According to HSE06, the vacancy–hydrogen complex ($\mathrm{V_{Ga}}$–$\mathrm{H_{i}}$) in zinc-blende GaP (#216) has a total magnetization for charge state q = 0 of 2 Bohr magnetons, a total magnetization for charge state q = -1 of 1 Bohr magnetons and a total magnetization for charge state q = -2 of 0 Bohr magnetons.
According to HSE06, As on Si's site next to F on C's site in 4H-SiC (P63mc) has a total magnetization for charge state q = +2 of 0 Bohr magnetons, a total magnetization for charge state q = +1 of 1 Bohr magnetons and a total magnetization for charge state q = 0 of 0 Bohr magnetons.
According to r2SCAN+rVV10 with HSE06 band edges, Pm on Sb's site in GeSb2Te4 (R3m) (site 3a at 0 0 0.48, in the growth that favours it most) has an E$_{form}$ at the VBM (q = 0) of 0.56 eV.
According to r2SCAN, the (111) surface of BaVO3 (Pm-3m) (ending in V over BaO3 and, on the other side, ending in BaO3 over V) has an averaged surface energy E$_{surf}$ of 1.20 J/m2 and a mean surface stress (f$_{xx}$ + f$_{yy}$)/2 (tension positive) of -2.7 N/m.
At the r2SCAN level, the (111) surface of Mn4Al13Si4 (F-43m) (ending in Al over 3 Si) shows a WF of 4.16 eV.
At the HSE06 level, the carbon–fluorine complex ($\mathrm{C_{O}}$–$\mathrm{F_{i}}$) in α-quartz O$_{2}$Si (remark: C_O–F_i can rearrange into a lower defect) shows a metastable double donor level (+1/+2) above E$_{v}$ of 0.49 eV, a metastable double donor level (+1/+2) below E$_{c}$ of 7.29 eV, a metastable double acceptor level (-2/-1) above E$_{v}$ of 6.92 eV and a metastable double acceptor level (-2/-1) below E$_{c}$ of 0.86 eV.
According to r2SCAN with HSE06 band edges, a chlorine-for-fluorine substitution ($\mathrm{Cl_{F}}$) in hexagonal F$_{3}$MgRb (#194) (6h site at (0.52, 0.04, 0.25), under the most favorable growth conditions for the defect) has a formation energy with the Fermi level at midgap of 1.49 eV.
At the r2SCAN+rVV10 with HSE06 band edges level, Sr vacancy in Sr3GeO (Pnma) (site 4c at 0.01 0.25 0.06, in the growth that favours it most) (remark: From another starting structure this defect rearranged the whole cell, so a lower form exists, its energies are upper limits, and its levels may be wrong) shows a formation energy with the Fermi level at midgap of 0.99 eV.